With r²SCAN and r²SCAN+rVV10, we obtain for matlockite-type barium fluorobromide a static dielectric constant of 8.1. Calculations on hole transport in magnesium tantalum oxide (Mg2Ta2O7) (P-1, No. 2) with HSE06 with spin–orbit coupling yield a Seebeck coefficient at 300 K (doping 1e+18 per cm³) of 696 μV/K, a Seebeck coefficient at 300 K (doping 1e+19 per cm³) of 498 μV/K, a Seebeck coefficient at 300 K (doping 1e+20 per cm³) of 302 μV/K and a Seebeck coefficient at 300 K (doping 1e+21 per cm³) of 125 μV/K. Calculations on Au2 B2 S3 Se1 (C2, No. 5) with r²SCAN (remark: has imaginary modes) yield an electronic permittivity of 9.44, a refractive index of 3.07, a birefringence of 0.354, a reflectance below the gap of 0.259, an electronic polarisability of 23.6 Å³ per formula unit and a highest polar longitudinal frequency of 663 cm-1. Calculations on ZrO2 (Pnma) (at 300 K) with r²SCAN yield a lattice thermal conductivity within one 100 nm grain (a) of 6.8 W/(m K), a lattice thermal conductivity within one 100 nm grain (b) of 9.2 W/(m K) and a lattice thermal conductivity within one 100 nm grain (c) of 7.4 W/(m K). With r²SCAN, we obtain for strontium tin oxide (Sr6SnO8) (Fm-3m, No. 225) a static dielectric constant of 12.1. Calculations on hole transport in Al2 Ge1 Te4 (I-4, No. 82) with r²SCAN with spin–orbit coupling (remark: The undoped crystal's own electrons and holes change the coefficient by 10 μV/K or more up to 10¹⁸ per cm³ at 600 K and up to 10¹⁹ at 900 K, and the second set's often at heavier doping and lower temperature too. Those values hang on the gap, and on giving electrons and holes the same relaxation time. r2SCAN usually makes a gap too narrow. HSE06 gives these bands a gap of 0.88 eV) yield a Seebeck coefficient at 600 K (doping 1e+18 per cm³) of 554 μV/K, a Seebeck coefficient at 600 K (doping 1e+19 per cm³) of 454 μV/K, a Seebeck coefficient at 600 K (doping 1e+20 per cm³) of 259 μV/K and a Seebeck coefficient at 600 K (doping 1e+21 per cm³) of 77 μV/K. Calculations on hole transport in F1 Nb1 O7 Ta2 (Cmmm, No. 65) with r²SCAN with spin–orbit coupling yield a highest power factor over relaxation time (300 K) of 16 ×10¹⁰ W/(m K² s), a highest power factor over relaxation time (600 K) of 30 ×10¹⁰ W/(m K² s) and a highest power factor over relaxation time (900 K) of 45 ×10¹⁰ W/(m K² s). With r²SCAN, we obtain for Cd2 Ge1 P4 (Pnma, No. 62) (at a temperature of 300 K) a frequency below which heat is carried in 100 nm grains (50%) of 53 cm-1 and a frequency below which heat is carried in 100 nm grains (90%) of 151 cm-1. With r²SCAN, we obtain for Cu1 S2 Sc1 Se1 Sr1 (Cmcm, No. 63) a static dielectric constant of 18.9. Calculations on ErCrO4 (I4122) with r²SCAN+U yield a vibrational free energy (50 K) of 69 meV/atom, a vibrational free energy (100 K) of 68 meV/atom, a vibrational free energy (200 K) of 58 meV/atom, a vibrational free energy (298 K) of 40 meV/atom, a vibrational free energy (600 K) of -49 meV/atom and a vibrational free energy (1000 K) of -221 meV/atom. With r²SCAN+rVV10, we obtain for Sr2SnSbAs (P21/m) a mean on site force constant (Sr) of 64 N/m, a mean on site force constant (Sn) of 103 N/m, a mean on site force constant (Sb) of 81 N/m and a mean on site force constant (As) of 99 N/m. With r²SCAN, we obtain for B2 C1 S1 (I-42d, No. 122) (remark: without LO-TO splitting) a highest zone-center phonon frequency of 1012 cm⁻¹.